Q: What does scalar-relativistic LDA give for a neutral V atom interacting with a neutral Kr atom in vacuum (lowest state found, referenced to the free atoms) (remark: not checked against measurements)?
A: The two-body interaction energy at 1.2 Å separation is 53.31 eV, the two-body interaction energy at 1.3 Å separation is 35.46 eV, the two-body interaction energy at 1.4 Å separation is 23.70 eV, the two-body interaction energy at 1.5 Å separation is 15.82 eV, the two-body interaction energy at 1.6 Å separation is 10.38 eV and the two-body interaction energy at 1.8 Å separation is 4.162 eV.

Task: estimate the scalar-relativistic CCSD(T) result for an isolated pair of neutral Rb and In atoms (lowest electronic state found, relative to the separate atoms) (remark: not checked against measurements).
Answer: two-body interaction energy at 1.5 Å separation 33.10 eV, two-body interaction energy at 1.6 Å separation 23.53 eV, two-body interaction energy at 1.8 Å separation 12.16 eV, two-body interaction energy at 2 Å separation 6.410 eV, two-body interaction energy at 2.2 Å separation 3.364 eV and two-body interaction energy at 2.4 Å separation 1.692 eV

Task: estimate the scalar-relativistic PBE0 result for a neutral Be atom interacting with a neutral Ba atom in vacuum (lowest state found, referenced to the free atoms) (remark: not checked against measurements).
Answer: two-body interaction energy at 0.4 Å separation 908.7 eV, two-body interaction energy at 0.45 Å separation 679.3 eV, two-body interaction energy at 0.5 Å separation 516.1 eV, two-body interaction energy at 0.6 Å separation 306.8 eV, two-body interaction energy at 0.7 Å separation 190.6 eV and two-body interaction energy at 0.8 Å separation 124.7 eV

Task: estimate the scalar-relativistic r2SCAN result for an isolated pair of neutral I and Tl atoms (lowest electronic state found, relative to the separate atoms) (remark: not checked against measurements).
Answer: two-body interaction energy at 0.4 Å separation 9118.9 eV, two-body interaction energy at 0.45 Å separation 6404.9 eV, two-body interaction energy at 0.5 Å separation 4658.7 eV, two-body interaction energy at 0.6 Å separation 2622.9 eV, two-body interaction energy at 0.7 Å separation 1527.6 eV and two-body interaction energy at 0.8 Å separation 930.7 eV

Task: estimate the scalar-relativistic CCSD(T) result for a neutral Na atom interacting with a neutral Mg atom in vacuum (lowest state found, referenced to the free atoms) (remark: not checked against measurements).
Answer: two-body interaction energy at 0.8 Å separation 94.50 eV, two-body interaction energy at 0.9 Å separation 57.62 eV, two-body interaction energy at 1 Å separation 36.24 eV, two-body interaction energy at 1.1 Å separation 23.73 eV, two-body interaction energy at 1.2 Å separation 16.27 eV and two-body interaction energy at 1.3 Å separation 11.69 eV

Task: estimate the scalar-relativistic r2SCAN result for a neutral Cl atom interacting with a neutral Mn atom in vacuum (lowest state found, referenced to the free atoms) (remark: not checked against measurements).
Answer: two-body interaction energy at 0.2 Å separation 8144.0 eV, two-body interaction energy at 0.25 Å separation 5157.1 eV, two-body interaction energy at 0.3 Å separation 3376.2 eV, two-body interaction energy at 0.35 Å separation 2296.5 eV, two-body interaction energy at 0.4 Å separation 1606.1 eV and two-body interaction energy at 0.45 Å separation 1151.7 eV

Q: What does scalar-relativistic PBE0 give for a neutral Zn atom interacting with a neutral Pb atom in vacuum (lowest state found, referenced to the free atoms) (remark: not checked against measurements)?
A: The two-body interaction energy at 0.35 Å separation is 8563.1 eV, the two-body interaction energy at 0.4 Å separation is 5888.5 eV, the two-body interaction energy at 0.45 Å separation is 4169.1 eV, the two-body interaction energy at 0.5 Å separation is 2989.1 eV, the two-body interaction energy at 0.6 Å separation is 1575.7 eV and the two-body interaction energy at 0.7 Å separation is 886.4 eV.

Q: What does scalar-relativistic MP2 give for a neutral Cr atom interacting with a neutral Tl atom in vacuum (lowest state found, referenced to the free atoms) (remark: not checked against measurements; lacks spin-orbit coupling, which matters here)?
A: The two-body interaction energy at 1.8 Å separation is 7.097 eV, the two-body interaction energy at 2 Å separation is 2.661 eV, the two-body interaction energy at 2.2 Å separation is 0.519 eV, the two-body interaction energy at 2.4 Å separation is -0.212 eV and the two-body interaction energy at 2.6 Å separation is -0.634 eV.

Q: What does scalar-relativistic r2SCAN give for a neutral Li atom interacting with a neutral Xe atom in vacuum (lowest state found, referenced to the free atoms) (remark: not checked against measurements)?
A: The two-body interaction energy at 0.35 Å separation is 950.7 eV, the two-body interaction energy at 0.4 Å separation is 689.9 eV, the two-body interaction energy at 0.45 Å separation is 517.6 eV, the two-body interaction energy at 0.5 Å separation is 396.7 eV, the two-body interaction energy at 0.6 Å separation is 240.7 eV and the two-body interaction energy at 0.7 Å separation is 150.4 eV.

Task: estimate the scalar-relativistic r2SCAN result for a neutral Ga atom interacting with a neutral Hg atom in vacuum (lowest state found, referenced to the free atoms) (remark: not checked against measurements).
Answer: two-body interaction energy at 2.4 Å separation -0.167 eV and two-body interaction energy at 2.6 Å separation -0.343 eV

Q: What does scalar-relativistic CCSD(T) give for a neutral H atom interacting with a neutral Y atom in vacuum (lowest state found, referenced to the free atoms) (remark: not checked against measurements)?
A: The two-body interaction energy at 1.2 Å separation is 2.388 eV, the two-body interaction energy at 1.3 Å separation is 0.488 eV, the two-body interaction energy at 1.4 Å separation is -0.845 eV and the two-body interaction energy at 1.5 Å separation is -1.764 eV.

Task: estimate the scalar-relativistic r2SCAN result for a neutral Ge atom interacting with a neutral I atom in vacuum (lowest state found, referenced to the free atoms) (remark: not checked against measurements).
Answer: two-body interaction energy at 0.7 Å separation 819.4 eV, two-body interaction energy at 0.8 Å separation 498.9 eV, two-body interaction energy at 0.9 Å separation 305.4 eV, two-body interaction energy at 1 Å separation 191.5 eV, two-body interaction energy at 1.1 Å separation 123.7 eV and two-body interaction energy at 1.2 Å separation 81.72 eV

Q: What does scalar-relativistic ωB97M-V give for a neutral Ar atom interacting with a neutral Xe atom in vacuum (lowest state found, referenced to the free atoms) (remark: the same calculation in r2SCAN missed its lab check on noble gases' repulsion below 80 eV)?
A: The two-body interaction energy at 1.2 Å separation is 96.01 eV, the two-body interaction energy at 1.3 Å separation is 68.09 eV, the two-body interaction energy at 1.4 Å separation is 49.07 eV, the two-body interaction energy at 1.5 Å separation is 36.29 eV, the two-body interaction energy at 1.6 Å separation is 27.36 eV and the two-body interaction energy at 1.8 Å separation is 15.77 eV.

Q: What does scalar-relativistic CCSD(T) give for a neutral Sr atom interacting with a neutral Cd atom in vacuum (lowest state found, referenced to the free atoms) (remark: not checked against measurements)?
A: The two-body interaction energy at 1 Å separation is 214.3 eV, the two-body interaction energy at 1.1 Å separation is 139.4 eV, the two-body interaction energy at 1.2 Å separation is 93.36 eV, the two-body interaction energy at 1.3 Å separation is 63.87 eV, the two-body interaction energy at 1.4 Å separation is 44.46 eV and the two-body interaction energy at 1.5 Å separation is 31.47 eV.

Q: What does scalar-relativistic CCSD(T) give for a neutral Cr atom interacting with a neutral Pb atom in vacuum (lowest state found, referenced to the free atoms) (remark: not checked against measurements; lacks spin-orbit coupling, which matters here)?
A: The two-body interaction energy at 1 Å separation is 191.2 eV, the two-body interaction energy at 1.1 Å separation is 128.0 eV, the two-body interaction energy at 1.2 Å separation is 86.33 eV, the two-body interaction energy at 1.3 Å separation is 57.87 eV, the two-body interaction energy at 1.4 Å separation is 38.22 eV and the two-body interaction energy at 1.5 Å separation is 25.10 eV.

Q: What does scalar-relativistic CCSD(T) give for a neutral N atom interacting with a neutral Cs atom in vacuum (lowest state found, referenced to the free atoms) (remark: not checked against measurements)?
A: The two-body interaction energy at 1.8 Å separation is 1.046 eV, the two-body interaction energy at 2 Å separation is 0.250 eV and the two-body interaction energy at 2.2 Å separation is -0.606 eV.

Q: What does scalar-relativistic ωB97M-V give for an isolated pair of neutral V and Rb atoms (lowest electronic state found, relative to the separate atoms) (remark: not checked against measurements)?
A: The two-body interaction energy at 1.2 Å separation is 55.46 eV, the two-body interaction energy at 1.3 Å separation is 37.18 eV, the two-body interaction energy at 1.4 Å separation is 25.06 eV, the two-body interaction energy at 1.5 Å separation is 16.87 eV, the two-body interaction energy at 1.6 Å separation is 11.32 eV and the two-body interaction energy at 1.8 Å separation is 5.058 eV.

Task: estimate the scalar-relativistic ωB97M-V result for a neutral Zn atom interacting with a neutral Cs atom in vacuum (lowest state found, referenced to the free atoms) (remark: not checked against measurements).
Answer: two-body interaction energy at 3.5 Å separation 0.065 eV and two-body interaction energy at 3.75 Å separation -0.005 eV

Q: What does scalar-relativistic ωB97M-V give for a neutral B atom interacting with a neutral Ge atom in vacuum (lowest state found, referenced to the free atoms) (remark: not checked against measurements)?
A: The two-body interaction energy at 0.1 Å separation is 11158.9 eV, the two-body interaction energy at 0.125 Å separation is 7735.7 eV, the two-body interaction energy at 0.15 Å separation is 5591.6 eV, the two-body interaction energy at 0.2 Å separation is 3172.7 eV, the two-body interaction energy at 0.25 Å separation is 1967.6 eV and the two-body interaction energy at 0.3 Å separation is 1314.4 eV.

Q: What does scalar-relativistic r2SCAN give for an isolated pair of neutral K and Pb atoms (lowest electronic state found, relative to the separate atoms) (remark: not checked against measurements)?
A: The two-body interaction energy at 0.7 Å separation is 736.3 eV, the two-body interaction energy at 0.8 Å separation is 450.2 eV and the two-body interaction energy at 0.9 Å separation is 287.2 eV.

Q: What does scalar-relativistic PBE0 give for an isolated pair of neutral C and Mn atoms (lowest electronic state found, relative to the separate atoms) (remark: not checked against measurements)?
A: The two-body interaction energy at 0.8 Å separation is 53.11 eV, the two-body interaction energy at 0.9 Å separation is 27.98 eV, the two-body interaction energy at 1 Å separation is 14.12 eV, the two-body interaction energy at 1.1 Å separation is 6.239 eV, the two-body interaction energy at 1.2 Å separation is 1.692 eV and the two-body interaction energy at 1.3 Å separation is -0.853 eV.

Task: estimate the scalar-relativistic CCSD(T) result for an isolated pair of neutral S and La atoms (lowest electronic state found, relative to the separate atoms) (remark: not checked against measurements).
Answer: two-body interaction energy at 1.5 Å separation 19.14 eV, two-body interaction energy at 1.6 Å separation 10.78 eV, two-body interaction energy at 1.8 Å separation 1.059 eV, two-body interaction energy at 2 Å separation -3.451 eV and two-body interaction energy at 2.2 Å separation -5.262 eV

Task: estimate the scalar-relativistic r2SCAN result for a neutral O atom interacting with a neutral Mg atom in vacuum (lowest state found, referenced to the free atoms) (remark: not checked against measurements).
Answer: two-body interaction energy at 0.3 Å separation 1021.0 eV, two-body interaction energy at 0.35 Å separation 704.8 eV, two-body interaction energy at 0.4 Å separation 495.3 eV, two-body interaction energy at 0.45 Å separation 354.6 eV, two-body interaction energy at 0.5 Å separation 258.7 eV and two-body interaction energy at 0.6 Å separation 145.7 eV

Task: estimate the scalar-relativistic LDA result for a neutral K atom interacting with a neutral I atom in vacuum (lowest state found, referenced to the free atoms) (remark: not checked against measurements).
Answer: two-body interaction energy at 0.25 Å separation 10333.8 eV, two-body interaction energy at 0.3 Å separation 6774.5 eV, two-body interaction energy at 0.35 Å separation 4567.7 eV, two-body interaction energy at 0.4 Å separation 3209.2 eV, two-body interaction energy at 0.45 Å separation 2336.9 eV and two-body interaction energy at 0.5 Å separation 1754.8 eV